With LDA, we obtain for KPbIrH6 in P3m1 a calculated bandgap energy of 1.8 eV.
With M08-HX, we obtain for Ca2MgSe3 in P-3m1 (on the lattice of Ca2MgS3) a calculated bandgap energy of 5.0 eV.
With HSE06+D3(BJ), we obtain for In2BiSbS2 in Cm (-1% uniaxial strain along [010]) a calculated bandgap energy of 1.2 eV.
Calculations on Sr2TeBr2 in P-3m1 with r2SCAN+D3(BJ) yield a calculated bandgap energy of 3.3 eV.
With HISS, we obtain for PtAu2Al in I4/mcm a calculated bandgap energy of 0.0 eV.
With HSE06, we obtain for Ba2BeN2 in I4/mmm a calculated bandgap energy of 1.6 eV.
With HSE06+D3, we obtain for CH2ClF in P21 (at a pressure of 1 GPa) a calculated bandgap energy of 8.0 eV.
Calculations on CuAgB2S4 in I-4 (+1.2% biaxial strain parallel to (100)) with HSE06 yield a calculated bandgap energy of 2.9 eV.
Calculations on AgHg2GaTe4 in I-42m (on the lattice of AgCd2GaTe4) with GW (G₀W₀@r2SCAN) yield a calculated bandgap energy of 0.5 eV.
Calculations on ordered AlAs0.8Sb0.2 in I-4m2 ([001] axis strained uniaxially by +1%) with DD-RSH-CAM yield a calculated bandgap energy of 1.8 eV.
Calculations on Zr3Ti6CN2 in C2/m with AM05 yield a calculated bandgap energy of 0.0 eV.
With HSE06, we obtain for ordered Ba0.5Ca0.5F2 in I41/amd (cell parameters taken from SrCaF4) a calculated bandgap energy of 9.1 eV.